Computed values

We ran rev-vdW-DF2 on the transition state for diffusion of O into the Ru(10-11) surface (the most weakly bound atom of an adsorbed layer of 10.6 O atoms/nm² (7 per cell), with the others left on the surface, between its most stable site up to 2.15 Å deep and that 2.15 to 4.3 Å deep) and found that its height of O above the clean surface's top atoms is -2.59 Å, its distance from O to the nearest Ru is 1.85 Å, its distance from O to the nearest other O of the layer is 3.94 Å and its Bader charge of O is -0.91 e.